V3C2P (space group P6_3/mmc, hexagonal) by r²SCAN -> mean Bader charge (V) 1.46 e, mean Bader charge (C) -1.67 e, mean Bader charge (P) -1.04 e
YCrRh4Ga2 (space group P4/mmm, tetragonal) by r²SCAN -> mean Bader charge (Y) 1.61 e, mean Bader charge (Cr) 0.98 e, mean Bader charge (Rh) -0.82 e, mean Bader charge (Ga) 0.33 e
Mg2Rh2B (space group Cmmm, orthorhombic) by r²SCAN -> mean Bader charge (Mg) 1.58 e, mean Bader charge (Rh) -1.45 e, mean Bader charge (B) -0.25 e
La2ScAl (space group P2_1/m, monoclinic) by r²SCAN -> mean Bader charge (La) 0.57 e, mean Bader charge (Sc) 0.69 e, mean Bader charge (Al) -1.83 e
Li2Ni12P7 (space group P-6, hexagonal) by r²SCAN -> mean Bader charge (Li) 0.89 e, mean Bader charge (Ni) 0.15 e, mean Bader charge (P) -0.52 e
YNiSi (space group I4_1md, tetragonal) by r²SCAN -> mean Bader charge (Y) 1.75 e, mean Bader charge (Ni) -1.02 e, mean Bader charge (Si) -0.73 e
Cs2ZnFe3F12 (space group C2/m) by r²SCAN+U -> mean Bader charge (Cs) 0.95 e, mean Bader charge (Zn) 1.54 e, mean Bader charge (Fe) 1.97 e, mean Bader charge (F) -0.78 e
VNi5Ga4 (space group P4/mmm, tetragonal) by r²SCAN -> mean Bader charge (V) 1.00 e, mean Bader charge (Ni) -0.46 e, mean Bader charge (Ga) 0.33 e
CaPt2Zn (space group R-3m, rhombohedral) by r²SCAN -> mean Bader charge (Ca) 1.42 e, mean Bader charge (Pt) -0.92 e, mean Bader charge (Zn) 0.42 e
YAgAuSi2 (space group I-4m2, tetragonal) by r²SCAN -> mean Bader charge (Y) 1.75 e, mean Bader charge (Ag) -0.31 e, mean Bader charge (Au) -1.01 e, mean Bader charge (Si) -0.21 e
Sc2MgRh2 (space group P4/mbm, tetragonal) by r²SCAN -> mean Bader charge (Sc) 1.53 e, mean Bader charge (Mg) 1.36 e, mean Bader charge (Rh) -2.21 e
La6ZnSe5 (space group C2/m) by r²SCAN+rVV10 -> mean Bader charge (La) 1.52 e, mean Bader charge (Zn) -1.70 e, mean Bader charge (Se) -1.48 e
Zr6RhAu5 (space group C2/m, monoclinic) by r²SCAN -> mean Bader charge (Zr) 1.51 e, mean Bader charge (Rh) -1.53 e, mean Bader charge (Au) -1.50 e
Ba2RhGa7 (space group P-4m2) by r²SCAN -> mean Bader charge (Ba) 1.21 e, mean Bader charge (Rh) -0.82 e, mean Bader charge (Ga) -0.23 e
La2Ag6In (space group P-3m1, trigonal) by r²SCAN -> mean Bader charge (La) 1.51 e, mean Bader charge (Ag) -0.48 e, mean Bader charge (In) -0.16 e
Zr3Co2Zn3 (space group P-62m) by r²SCAN -> mean Bader charge (Zr) 1.40 e, mean Bader charge (Co) -1.30 e, mean Bader charge (Zn) -0.53 e